Er1 La1 Pd1 Te3 (P2<sub>1</sub>/m) | r2SCAN+rVV10 | Pd–Te nearest-neighbor distance: 2.71 Å | Er–Te nearest-neighbor distance: 2.92 Å | La–Te nearest-neighbor distance: 3.17 Å
Co1 Si1 Zr2 (Pmc2<sub>1</sub>) | r²SCAN | Co–Si nearest-neighbor distance: 2.46 Å | Zr–Co nearest-neighbor distance: 2.68 Å
Ti3Au2 (I4/mmm) | r²SCAN | Ti–Au nearest-neighbor distance: 2.73 Å | nearest-neighbour Ti–Ti distance: 2.88 Å
Au11 In9 (C2/m) | r²SCAN | Au–In nearest-neighbor distance: 2.71 Å | nearest-neighbour Au–Au distance: 2.77 Å
CrNiRuRh (Pmmm) | r²SCAN | Cr–Ru nearest-neighbor distance: 2.61 Å | Ni–Rh nearest-neighbor distance: 2.61 Å
Ba2 Te3 (P-1) | r2SCAN+rVV10 | nearest-neighbour Te–Te distance: 3.06 Å | Ba–Te nearest-neighbor distance: 3.47 Å
Ag1 Cu2 La2 (P4/mbm) | r²SCAN | nearest-neighbour Cu–Cu distance: 2.51 Å | La–Cu nearest-neighbor distance: 2.97 Å | Cu–Ag nearest-neighbor distance: 3.10 Å
K2Ac2Ti3O10 (I4/mmm) | r²SCAN | Ti–O nearest-neighbor distance: 1.73 Å | Ac–O nearest-neighbor distance: 2.62 Å | K–O nearest-neighbor distance: 2.75 Å
HgPu2F7 (P-1) | r2SCAN+U | Pu–F nearest-neighbor distance: 2.26 Å | Hg–F nearest-neighbor distance: 3.11 Å
Cl4 F1 H3 K8 (R-3m) | r2SCAN+rVV10 | K–F nearest-neighbor distance: 2.79 Å | K–H nearest-neighbor distance: 2.85 Å | K–Cl nearest-neighbor distance: 3.05 Å
O5 Pd1 S2 (Cmcm) | r2SCAN+rVV10 | S–O nearest-neighbor distance: 1.51 Å | Pd–O nearest-neighbor distance: 2.02 Å
Cd2PdNpO6 (C2/m) | r²SCAN | Np–O nearest-neighbor distance: 1.91 Å | Pd–O nearest-neighbor distance: 2.01 Å | Cd–O nearest-neighbor distance: 2.16 Å
Al2 Ca1 Ni1 (Cmcm) | r²SCAN | Ni–Al nearest-neighbor distance: 2.45 Å | Ca–Ni nearest-neighbor distance: 2.83 Å
Au1 In3 Mg3 Pd2 (P-62m) | r²SCAN | Mg–Au nearest-neighbor distance: 2.72 Å | Mg–Pd nearest-neighbor distance: 2.78 Å | Pd–In nearest-neighbor distance: 2.90 Å
B1 Ga1 Ni4 (Immm) | r²SCAN | nearest-neighbour B–B distance: 1.70 Å | Ni–B nearest-neighbor distance: 1.92 Å | Ni–Ga nearest-neighbor distance: 2.46 Å
Cl7 La2 Tl1 (C2/m) | r2SCAN+rVV10 | La–Cl nearest-neighbor distance: 2.79 Å | Tl–Cl nearest-neighbor distance: 3.20 Å
Bi6 Ca5 In2 (Pbam) | r2SCAN+rVV10 | In–Bi nearest-neighbor distance: 2.92 Å | Ca–Bi nearest-neighbor distance: 3.23 Å
C<sub>12</sub>H<sub>12</sub>N<sub>2</sub>O<sub>2</sub> (P2<sub>1</sub>/c) | r2SCAN+rVV10 | H–O nearest-neighbor distance: 1.00 Å | C–H nearest-neighbor distance: 1.08 Å | C–N nearest-neighbor distance: 1.34 Å
Ca1 In1 Se2 (P4/mmm) | r2SCAN+rVV10 | Ca–Se nearest-neighbor distance: 2.93 Å | In–Se nearest-neighbor distance: 2.93 Å
La2Pt3InGe4 (P-4m2) | r²SCAN | Pt–Ge nearest-neighbor distance: 2.47 Å | In–Ge nearest-neighbor distance: 2.70 Å | La–Ge nearest-neighbor distance: 3.31 Å
O1 Os1 P1 Pa1 (P4/nmm) | r²SCAN | Os–P nearest-neighbor distance: 2.34 Å | Pa–O nearest-neighbor distance: 2.37 Å
LiPuAg2Sb2 (P-3m1) | r²SCAN | Ag–Sb nearest-neighbor distance: 2.80 Å | Li–Ag nearest-neighbor distance: 2.89 Å | Pu–Sb nearest-neighbor distance: 3.21 Å
Ni1 Rh1 Sn4 Sr2 (Amm2) | r²SCAN | Ni–Sn nearest-neighbor distance: 2.68 Å | Rh–Sn nearest-neighbor distance: 2.72 Å | Sr–Ni nearest-neighbor distance: 3.23 Å | Sr–Rh nearest-neighbor distance: 3.24 Å
Hg1 Mn1 O8 Tc2 (P-3m1) | r2SCAN+U+rVV10 | Tc–O nearest-neighbor distance: 1.69 Å | Mn–O nearest-neighbor distance: 2.11 Å | Hg–O nearest-neighbor distance: 3.06 Å
Au3 Se5 (P1) | r2SCAN+rVV10 | nearest-neighbour Se–Se distance: 2.36 Å | Au–Se nearest-neighbor distance: 2.42 Å
Ca1 Cs2 Sb2 Sr1 (P-4m2) | r2SCAN+rVV10 | Ca–Sb nearest-neighbor distance: 3.24 Å | Sr–Sb nearest-neighbor distance: 3.24 Å | Cs–Sb nearest-neighbor distance: 3.86 Å
Y3ScTe4 (Cmmm) | r2SCAN+rVV10 | Sc–Te nearest-neighbor distance: 2.98 Å | Y–Te nearest-neighbor distance: 3.04 Å
Mn1 O3 Rb3 (P2<sub>1</sub>/c) | r2SCAN+U | Mn–O nearest-neighbor distance: 1.86 Å | Rb–O nearest-neighbor distance: 2.73 Å
Au1 Cs1 K2 O2 (Pnma) | r²SCAN | Au–O nearest-neighbor distance: 2.01 Å | K–O nearest-neighbor distance: 2.72 Å | Cs–O nearest-neighbor distance: 2.74 Å
Mg1 Pt6 Sb1 (Fm-3m) | r²SCAN | Mg–Pt nearest-neighbor distance: 2.82 Å | Pt–Sb nearest-neighbor distance: 2.82 Å
NaFeF6 (P42nm) | r2SCAN+U | Fe–F nearest-neighbor distance: 1.75 Å | Na–F nearest-neighbor distance: 2.24 Å
Na5LiCo2(CO3)2(PO4)2 (P1) | r2SCAN+U | C–O nearest-neighbor distance: 1.28 Å | P–O nearest-neighbor distance: 1.53 Å | Co–O nearest-neighbor distance: 2.03 Å | Li–O nearest-neighbor distance: 2.04 Å | Na–O nearest-neighbor distance: 2.25 Å